First-principles data

Zn₂SnO₄ (P₄₁₂₂) with substitutional W_Zn on 3.12% of Zn sites, 7.7×10²⁰ /cm³, periodic array of neutral dopants, site beside 6 O, at the undoped r2SCAN lattice, site symmetry 2, no spin-orbit coupling; TASK on r2SCAN geometries (remark: not checked against measurements); magnetic moment per impurity atom: 3.03 Bohr magnetons; atom-resolved magnetic moment M(W): 2.39 Bohr magnetons; magnetic moment μNN on the neighbors of W: 0.01 Bohr magnetons
S-site-doped 2H-MoS₂ (P63/mmc) with an atomic ratio Br/(S + Br) of 2.08% (7.7×10²⁰ cm⁻³), bulk layered crystal, periodic array of neutral dopants, at the undoped r2SCAN+rVV10 lattice, site symmetry 3m, no spin-orbit coupling; LAK on r2SCAN+rVV10 geometries (remark: not checked against measurements; another form is close in energy, and other methods may prefer it); magnetic moment per impurity atom: 0.99 Bohr magnetons; atom-resolved magnetic moment M(Br): 0.04 Bohr magnetons; magnetic moment μNN on the neighbors of Br: 0.91 Bohr magnetons
AlSb (F-43m) with Sn on 3.12% of the Al sites (5.4×10²⁰ cm⁻³), periodic array of neutral dopants, at the undoped r2SCAN+rVV10 lattice, no spin-orbit coupling; LAK on r2SCAN geometries (remark: not checked against measurements; its carriers are neither clearly free nor bound); magnetic moment per impurity atom: 0.77 Bohr magnetons; atom-resolved magnetic moment M(Sn): 0.08 Bohr magnetons; magnetic moment μNN on the neighbors of Sn: 0.28 Bohr magnetons
hexagonal ZnO (P63mc) with Mn substituting for 6.25% of the Zn atoms (2.6×10²¹ cm⁻³), periodic array of neutral dopants, at the undoped r2SCAN lattice, no spin-orbit coupling; TASK on r2SCAN geometries (remark: not checked against measurements); magnetic moment per impurity atom: 5 Bohr magnetons; atom-resolved magnetic moment M(Mn): 4.54 Bohr magnetons; magnetic moment μNN on the neighbors of Mn: 0.11 Bohr magnetons
AlP:Ge (F-43m, N_Ge = 7.6×10²⁰ cm⁻³, 3.12% of P sites), periodic array of neutral dopants, at the undoped r2SCAN lattice, site symmetry -43m, no spin-orbit coupling; HSE06 on r2SCAN geometries (remark: not checked against measurements; another form is close in energy, and other methods may prefer it; unreliable, as the coarse k-mesh may polarize the carriers falsely; its carriers are neither clearly free nor bound); magnetic moment per impurity atom: 1 Bohr magnetons; atom-resolved magnetic moment M(Ge): 0.20 Bohr magnetons; magnetic moment μNN on the neighbors of Ge: 0.07 Bohr magnetons
InAs (F-43m) with Pb on 3.12% of the In sites (5.6×10²⁰ cm⁻³), periodic array of neutral dopants, at the undoped r2SCAN+rVV10 lattice, no spin-orbit coupling; DFT (r2SCAN) (remark: not checked against measurements; the moment in the relaxation may come from a coarse k-mesh; its carriers are neither clearly free nor bound); magnetic moment per impurity atom: 0.12 Bohr magnetons